Simulation summary

When MoTeSe (Pnnm) is calculated with r2SCAN+rVV10, the bulk modulus is 43 GPa.

We ran r²SCAN on GaPt3Sb (P4/nmm) and found that its enthalpy of formation is -0.41 eV/atom.

When Mo3NbO11 (P2_1/m) is calculated with r2SCAN+U+rVV10, the enthalpy of formation is -2.11 eV/atom.

When Lu2CaTe4 (R-3m) is calculated with HSE06, the calculated band gap Eg is 1.68 eV.